[PET-MAD-S 1.6 (machine-learned potential)] Cd4PdY (F-43m): lowest optical phonon at the zone centre (negative if imaginary) = -36.01 cm⁻¹
[DFT-PBEsol] Cu3Au-type InPt3, +1.5% axial strain in the [111] direction: density of states within about 0.2 eV of the Fermi level = 0.758 states/eV per atom, mean Fermi velocity = 3.923 10⁵ m/s, energy relative to the unstrained cell = 2.757 meV/atom, uniaxial stress, positive in tension = 3.667 GPa
[PET-OMat-S (machine-learned potential)] TiW3NbC5 (P3m1): formation energy = -0.19 eV per atom
[DFT-r2SCAN] SrZn2Pd3 (P6/mmm): formation energy = -0.68 eV per atom
[DFT-r2SCAN] Ga2TaAsO8 (Cmmm), -2.4% biaxial strain in the (010) plane (remark: without LO-TO splitting): highest zone-center phonon frequency = 966 cm⁻¹
[DFT-r2SCAN] HfZrTi4 (Immm): lattice constant a = 4.707 Å, lattice constant b = 5.981 Å, lattice constant c = 8.146 Å, density = 6.678 g/cm³, mean distance to the nearest neighbour = 2.807 Å, mean distance from Zr to its 14 nearest neighbours = 3.086 Å
[SevenNet-l3i5 (machine-learned potential)] GaAl6Sb3As4 (R3m): volume = 26.5 Å³ per atom
[HSE06+D3(BJ)] SNF (P-421c), at 4 GPa (remark: without LO-TO splitting): highest zone-center phonon frequency = 1223 cm⁻¹
[DFT-r2SCAN] Pb2K2Se3 (C2/m) (remark: without LO-TO splitting): highest zone-center phonon frequency = 162 cm⁻¹
[DFT-PBEsol] AlCuAu (P3m1): resistivity times mean free path, ρλ (in the basal plane) = 9.786 10⁻¹⁶ Ω m², resistivity times mean free path, ρλ (along c) = 10.22 10⁻¹⁶ Ω m²
[GFN1-xTB (tight binding)] ordered Ga0.75Al0.25As0.75Sb0.25 (Amm2): elastic Debye temperature = 261.9 K
[r2SCAN+SOC] HfSeH2 (Pmn21), -1% axial strain in the [100] direction: energy relative to the unstrained cell = 0.839 meV/atom, uniaxial stress, positive in tension = -2.270 GPa
[DFT-r2SCAN] ZnTiZr4 (P4/mmm): volume = 20.7 Å³ per atom
[DFT-PBEsol] Cu2ScLuO2Se2 (P4mm): lowest optical phonon at the zone centre (negative if imaginary) = 50.26 cm⁻¹
[M06-SX] InAg5F8 (C2/m): computed band gap = 2.48 eV
[DD-RSH-CAM] CsMgCuSe2 (Cmme): computed smallest direct gap = 4.494 eV
[SevenNet-l3i5 (machine-learned potential)] Li2RbAs (Fm-3m): formation energy = -0.38 eV per atom
[DFT-PBEsol] WCuSe4 (P2/c) (remark: without LO-TO splitting): highest zone-center phonon frequency = 245 cm⁻¹
[DFT (LDA)] CsRb2NbSe3Te (Cm), +3% uniaxial strain along [010]: computed band gap = 1.71 eV
[RPA@r2SCAN] NiFeNbSi2 (I-4m2): formation energy = -0.38 eV per atom
[MS-PBEl] IrCoGe2 (Pmn21), -1% axial strain in the [010] direction: computed band gap = 0.00 eV
[DFT-PBEsol] BaPtCu (P-6m2): resistivity at 300 K = 12.4 μΩ cm
[PET-OMat-S (machine-learned potential)] Mg6Al2N (Fm-3m): formation energy = -0.17 eV per atom
[DFT-HSE06] In2S2Se (I41md): mean electron effective mass = 0.28 electron masses